First-principles data

At the HSE06 level, substitutional sulfur on the oxygen site neighboring copper at an interstitial site (S_O–Cuᵢ) in baddeleyite-type HfO₂ (defect charge 0, S = 1/2, O position (3 × Hf, d_avg = 2.08 Å), ~C1 point symmetry) (remark: this charge is never the stable one) shows a net unpaired spin on all copper atoms combined of 0.28 electrons, a net unpaired spin on all hafnium atoms combined of 0.36 electrons, a net unpaired spin on all oxygen atoms combined of 0.36 electrons and a net unpaired spin on all sulfur atoms combined of 0.01 electrons.

At the transition-state theory on r²SCAN+rVV10 level, the reaction Ti-O + NH3 → Ti-NH2 + H-O of one molecule with one Ti-O bond in TiSi₂O₆ glass (site selected as typical, Ti–O distance 1.79 Å, first shell of 5 O for the attacked Ti and 2 Ti for the leaving O, Ti–O–Ti = 120°) (remark: not checked against measurements; a learned potential made the glass; other bonds change too; the search is unsure in glasses with a metal; the attacked bond doesn't fully break; a higher saddle may lie on the way; no tunnelling or back reaction) shows an intrinsic rate constant at 400 °C with the molecule in place at the bond (log10 of the value in s⁻¹) of 1.2, a reaction rate per bond at 400 °C in equilibrium with a gas reservoir at 1 bar (log10 of the value in s⁻¹) of -2.8, an intrinsic rate constant at 900 °C with the molecule in place at the bond (log10 of the value in s⁻¹) of 6.4 and a reaction rate per bond at 900 °C in equilibrium with a gas reservoir at 1 bar (log10 of the value in s⁻¹) of 0.7.

At the r²SCAN level, a Zn atom (bonded to 5 O; to 4 O without the defect; 3.97 Å from the defect) at an O vacancy (charge +2; the missing O was bonded to 2 Ga and 1 Zn; nearest metals Ga at 2.0 Å, Ga at 2.1 Å, Zn at 2.5 Å, Ga at 3.3 Å and Ga at 3.4 Å) in amorphous Ga-Zn oxide (Ga:Zn = 1:1) (remark: not checked against measurements; a learned potential made the glass; without the cell's charged background, about 0.2 eV higher per unit of positive charge; with the core hole its sign may differ) shows a Zn 1s XPS binding energy shift (initial-state approximation) referenced to the mean of all Zn sites in the defect-free film of -0.47 eV and an initial-state Zn 1s core-level binding energy shift relative to the same atom in the defect-free structure of -0.05 eV.

According to r²SCAN, Ni substitution for Sc at the coincidence-lattice interface between Al₃Sc(111) and O-terminated α-quartz SiO₂(0001) (substitutional on Sc (3.1 Å from the interface plane, one solute per 0.87 nm²), 3:4 commensurate cells, misorientation 30°, SiO₂ strains 1.7% and 1.7%) (remark: not checked against measurements; an idealized interface, with no sites tried inside the SiO2; the partner has distorted; a lower structure may exist) has a segregation energy relative to a substitutional site in bulk Al₃Sc (negative = favorable segregation) of -0.35 eV.

According to r²SCAN, a Ga atom (bonded to 4 O; 2.42 Å from the defect) at interstitial H (charge -1; as a hydroxyl; nearest metals Ga at 2.4 Å, Ga at 2.4 Å, Zn at 2.6 Å, Ga at 3.2 Å and Ga at 3.3 Å) in a-InGaZnO₄ obtained at a quenching rate of 3 K ps⁻¹ (remark: not checked against measurements; a learned potential made the glass; it may ionize in a larger cell; metals trap two of the electrons, and in HSE06 such forms are almost never as stable as charge +1; without the cell's charged background, about 0.2 eV higher per unit of positive charge; with the core hole its sign may differ) has a Ga 1s XPS binding energy shift (initial-state approximation) referenced to the mean of all Ga sites in the defect-free film of -0.04 eV and an initial-state Ga 1s core-level binding energy shift relative to the same atom in the defect-free structure of 0.18 eV.

According to r²SCAN, Ag on Nb's site at the coherent twin boundary on (112) in Nb (Im-3m) (after sliding sideways from the ideal structure) (remark: not checked against measurements; the reference site may not be converged) has an E_seg at the site nearest the fault plane, negative for binding of -0.052 eV.

At the B3LYP-D4/C-PCM level, the second intermediate in the aqueous cleavage of the Si-O bond of Si(CH3)(OH)2-OSiH3 (a cluster model of a low-k organosilicate) by water (2 further explicit waters, in pure water, associative path; at this point: adduct) shows a Si–O distance to the leaving group of 1.720 Å.

According to r²SCAN ΔSCF, substitutional yttrium on the hafnium site neighboring an oxygen monovacancy (YHf–VO) in zircon-type HfSiO₄ (charge +1, atom: Y with 7 O at 2.15 to 2.37 Å, part of the defect) (remark: such values missed their lab check, which had only other elements) has a ΔEB(Y 3d) relative to Y_Hf (q = -1) of 1.04 eV, an initial-state contribution to the Y 3d core-level shift relative to substitutional Y on the Hf site in charge state -1 of 1.08 eV and a final-state component of the Y 3d CLS (vs. Y_Hf with q = -1) of -0.04 eV.

At the CCSD(T)//ωB97X-D3(BJ) level, the gas-phase ion-pair formation e⁻ + SnCl2(OEt) → SnCl2⁻ + OEt⁺ (rearranged) + e⁻ (remark: not checked against measurements) shows a thermodynamic energy threshold E_thr at 0 K of 6.11 eV.

According to HSE06, substitutional chlorine on the oxygen site neighboring substitutional gallium on the aluminum site (ClO–GaAl) in alpha-Al₂O₃ (charge +2, spin 1/2, about C1 symmetry, nucleus: Al with 6 O at 1.83 to 1.98 Å, 1.94 Å from the atom with the most spin) has a ∫(ρ↑ − ρ↓) dV over the atom's Voronoi cell of -0.004 electrons, a s-orbital spin population in the atom's PAW sphere of -0.002 electrons and a p contribution to the site's PAW-sphere spin magnetisation of -0.003 electrons.

According to HSE06, a boron-on-nitrogen antisite neighboring substitutional beryllium on the boron site (BN–BeB) in hexagonal BN (at the measured lattice, charge 0, spin 1/2, about Cs symmetry, nucleus: N with 3 B at 1.49 Å and 1 Be at 1.92 Å, 3.6 Å from the atom with the most spin) has a ¹⁴N A-tensor eigenvalue of smallest magnitude of 1.80 MHz, a nitrogen-14 hyperfine interaction tensor eigenvalue with the middle absolute value of 1.82 MHz, an A(¹⁴N) principal value (largest in magnitude) of 3.46 MHz and a part of the ¹⁴N hyperfine constant a_iso due to core-electron spin polarization of -0.39 MHz.

At the harmonic transition-state theory on rev-vdW-DF2 level, reaction of adsorbed Ni(tmeda)Cl₂ with adsorbed AlCl₂ to give adsorbed Ni(tmeda)Cl and adsorbed AlCl₃ on Al-terminated Ni₂Al₃(101̄1) (tmeda: tetramethylethylenediamine) (remark: this method missed its lab check on barriers) shows a log10 of the forward rate constant in s⁻¹ at 200 °C, per site at unit coverages of 10.0, a log10 of the forward rate constant in s⁻¹ at 300 °C, per site at unit coverages of 10.5, a log10 of the forward rate constant in s⁻¹ at 400 °C, per site at unit coverages of 10.8 and a log10 kb (s⁻¹ per site, unit coverages) at 300 °C of 4.6.

According to optB88-vdW//rev-vdW-DF2, Al(CH₃CH(CH₂)CH₃)3F* → Al(CH₃CH(CH₂)CH₃)2F* + CH₃CH(CH₂)CH₃* on the Al/Ru-terminated RuAl(110) surface (remark: this method puts whole depositions too far uphill) has a ΔE of reaction with adsorbates at infinite separation of -0.83 eV.

According to r²SCAN-D4/SMD//B3LYP-D4, water attack on the SiN_x model cluster SiF₃-N(SiH₃)₂ in the aqueous phase with rupture of the Si–N bond (no extra explicit H2O, [etchant] = 1 M, alternative associative pathway, not the lowest found) (remark: this method missed its lab check; ωB97M-V's Si-N barriers are far below those from measured etch rates) has an effective activation Gibbs energy at 25 °C (maximum rise above the lowest preceding minimum, reactants included) of 102.3 kJ mol⁻¹.

At the PBEsol ΔSCF on r²SCAN+rVV10 geometries level, a surface Al atom (bonded to 6 Ni and 4 Al, and to O of the adsorbate; 0.1 Å above the adsorbate-free surface's top heavy atom) beside intact adsorbed phenol on bare NiAl (110) substrate (surface coverage 1.08 nm⁻²) (remark: its lab check passed, but had no case like this) shows a ΔBE(Al 2p3/2) vs. the substrate peak of 0.31 eV.

According to r²SCAN, an O atom (neighbours Ga at 1.84 Å (which has 4 O), Ga at 1.88 Å (5 O), Zn at 1.94 Å (5 O); 2.48 Å from the defect) at interstitial H (charge -1; as H on metal; nearest metals Ga at 1.7 Å, Ga at 1.8 Å, Ga at 2.7 Å, Ga at 2.9 Å and Zn at 3.2 Å) in amorphous In-Ga-Zn-O (In:Ga:Zn = 1:4:1) (remark: such values missed their lab check; a learned potential made the glass; usually not the lowest form at this charge) has a nuclear quadrupole coupling constant C_Q of ¹⁷O of 5.40 MHz and an EFG tensor asymmetry of 0.64.

At the r²SCAN+rVV10//rev-vdW-DF2 level, CH₂ adsorbed on the Rh(111) surface with 1.9 preadsorbed acetylacetonate ligands per nm² (1.57 nm² cell, acac: acetylacetonate) (remark: the same calculation in rev-vdW-DF2 missed its lab check on clean surfaces; the slab's lower magnetic state isn't used; the clean surface's cell may differ in width) shows a shift in adsorption energy vs. the clean surface (positive if weaker) of 0.13 eV.

According to HSE06, O interstitial near the amorphous ZrO₂/amorphous Al₂O₃ interface (1.5 Å into the amorphous Al2O3 from interface 1, bonded to 1 Al + 3 Zr at charge +2, bonded to 3 Al + 1 Zr at charge -2, Fermi level at the VBM of amorphous ZrO2, against O2 molecules) (remark: one site in one model; not converged with the cell's size; not checked against measurements) has a defect formation energy E_f for q = -1 of 2.91 eV.

At the DD-r²SCAN level, substitutional beryllium on the gallium site (BeGa) in beta-Ga₂O₃ (C2/m) (Ga site with 4 O ligands, mean bond length 1.84 Å, net spin moment 1 μB when the charge is 0 and 0 μB when it is -1) (remark: such values missed their lab check) shows a vertical optical emission energy, conduction band to defect, charge 0 before capture of 1.76 eV and a vertical photoionization energy for electron emission from charge state -1 of 5.07 eV.

At the HISS level, a Ga dangling bond (backed by three N) with added Cl near the interface of SiO2 on the polar faces of Al0.25Ga0.75N (0.6 Å into the Al0.25Ga0.75N from interface 1, the metal face, (0001), of Al0.25Ga0.75N against SiO2) (remark: one site in one model; shallow levels aren't counted; a lower structure may be missing; the passivant doesn't stay bonded at the defect; the defect moves or rebonds away from this site) shows a charge state stable throughout the band gap of Al₀.₂₅Ga₀.₇₅N of 0.00 e.

According to HSE06 (relaxed in HSE06), an O vacancy in amorphous In-Sn-Zn oxide (In:Sn:Zn = 1:1:1) (remark: a learned potential made the glass; probably too shallow; leaves out levels buried in the valence band; some of its traps are shallow in r2SCAN, and may ionise in a larger cell) has a site-to-site spread (SD) of the occupied defect Kohn-Sham eigenvalue, charge state 0 of 0.26 eV.

At the rev-vdW-DF2 level, CH₃C(CH₃)O on the (111) surface of platinum shows a shortest O–Pt bond length between adsorbate and surface of 2.18 Å, a longest C–C bond in the adsorbed species of 1.50 Å and a d_C–O of the adsorbed species of 1.24 Å.

According to r²SCAN+rVV10, the reaction B-O-H* + GaMe3 → B-O-GaMe2* + CH4 (next cycle's ligand exchange; following O-H* + BCl3 → O-BCl2* + HCl and then O-BCl2* + H2O → O-BCl(OH)* + HCl and then O-BCl(OH)* + H2O → O-B(OH)2* + HCl; the grafted B is bonded to one O of the surface) on α-cristobalite SiO2(101) with 4.9 single silanols per nm² (1.63 nm² cell) has a TS bond length of the new H-C bond of 1.32 Å, a TS bond length of the new Ga-O bond of 3.01 Å, a TS bond length of the scissile O-H bond of 1.34 Å, a TS bond length of the scissile Ga-C bond of 2.19 Å and a lower limit on νi of the TS imaginary mode of 961 cm^-1.

At the r²SCAN+rVV10 level, the etch step (*Ge)(*GeH)2Ge(OH) + H2O(g) + NH3(g) → (*GeH)2Ge(OH)2 + *GeH + NH3(g) (H2O breaking the Ge-Ge back bond, with NH3 as the proton's relay) on Ge(110), with one H on each top Ge atom (1.36 nm² cell) shows a change in supercell dipole along the outward surface normal, from the pre-reaction surface to the post-reaction surface free of gaseous products of 0.07 e Å.

According to RPBE//r²SCAN+rVV10, the reaction H(g) → H(surface) on initially bare 4H-SiC(11-20), after adsorbing 1.9 H per nm² (1.07 nm² cell) (remark: r2SCAN+rVV10 missed its lab check on metals) has a mean ΔE_rxn from zero up to this coverage of -3.37 eV.

According to r²SCAN, beryllium at an interstitial site (Beᵢ) in zinc-blende GaP (F4̄3m) (most stable configuration on the diffusion path) (remark: not checked against measurements) has a relaxation volume ΔV_rel of the +2 charge state, Fermi energy at the valence band edge of 9.7 Å^3 and a relaxation volume of the defect with charge +2, electron chemical potential at the CBM of 3.6 Å^3.

According to rev-vdW-DF2, an ordered monolayer of the alcohol C4H10O (R-OH → RO* + H*, R = butyl, H* on a surface anion) on pristine (110) surface of rutile GeO₂ (surface density 2.8 molecules per nm², 1 in each cell) (remark: sensitive to the slab's thickness) has a count of tail torsion angles in the gauche state of 0 per cell, an average number of molecule–surface bonds of 1 per molecule and a distance from the adsorbed molecule's O to the surface Ge it is bonded to of 1.86 Å.

According to r²SCAN, an In atom (bonded to 6 O; 3.43 Å from the defect) at interstitial H (charge -1; as a hydroxyl; nearest metals In at 2.6 Å, In at 2.6 Å, In at 2.8 Å, In at 2.9 Å and In at 3.3 Å) in a-InGaO (In:Ga = 2:1) (remark: not checked against measurements; a learned potential made the glass; metals trap two of the electrons, and in HSE06 such forms are almost never as stable as charge +1; without the cell's charged background, about 0.2 eV higher per unit of positive charge; with the core hole its sign may differ) has an In 1s XPS binding energy shift (initial-state approximation) referenced to the mean of all In sites in the defect-free film of -0.38 eV and an initial-state In 1s core-level binding energy shift relative to the same atom in the defect-free structure of -0.10 eV.

At the DD-PBE0 level, H at an interstitial site in amorphous In-Hf-Zn oxide (In:Hf:Zn = 3:1:2 at. ratio) (EF at CBM, ½H₂ as reference state, 145-atom structure no. 3) (remark: a learned potential made the glass; not checked against measurements) shows an E_f at the most stable site (q = +1) of -0.62 eV and a lowest formation energy over sites at charge -1, considering only hydride configurations at -1 of 0.09 eV.

At the r²SCAN+rVV10 on rescaled rev-vdW-DF2 geometries level, outward migration of fluorine at the Ir(211) stepped surface (adsorbed fluorine at 9.6 atoms per nm² (7 per cell), only the most loosely bound atom below the surface, moving from its most favorable site between 2.15 and 4.3 Å deep to the most favorable one at most 2.15 Å deep) (remark: not checked against measurements; the saddle leads to a state with a displaced host atom) shows an overall activation energy (no ZPE) of 0.31 eV.

At the HSE06 level, Cr on Si's site in Si2N2O (Cmc21) (charge -1, spin 3/2, about C1 symmetry, nucleus: Si with 1 O at 1.63 Å and 3 N at 1.68 to 1.74 Å, 3.17 Å from the atom with the most spin) (remark: the isotropic part lacks core polarization) shows a ²⁹Si A-tensor principal component of least magnitude of -8.26 MHz, a middle principal silicon-29 HFC value by magnitude of -8.61 MHz and a largest-magnitude principal component of A(²⁹Si) of -10.8 MHz.

At the r²SCAN level, As on Ga's site next to B on Ga's site in zinc-blende GaAs (F-43m) (charge +2) (remark: such values missed their lab check; one k-point can split like atoms by about 0.3 eV) shows an initial-state shift in As 3d core-electron binding energy (ΔCEBE) from its perfect-crystal value, for a single atom 1.3 Å from the defect center of 1.46 eV, an initial-state shift in As 3d core-electron binding energy (ΔCEBE) from its perfect-crystal value, for a single atom 2.0 Å from the defect center of 2.61 eV, an initial-state EB(defective) − EB(pristine) for As 3d, averaged over 2 atoms 2.9 Å from the defect center of 0.65 eV, an initial-state EB(defective) − EB(pristine) for As 3d, averaged over 2 atoms 3.2 Å from the defect center of 1.19 eV, an initial-state shift in As 3d core-electron binding energy (ΔCEBE) from its perfect-crystal value, for a single atom 3.9 Å from the defect center of 0.64 eV and an initial-state shift in As 3d core-electron binding energy (ΔCEBE) from its perfect-crystal value, for a single atom 4.3 Å from the defect center of 1.20 eV.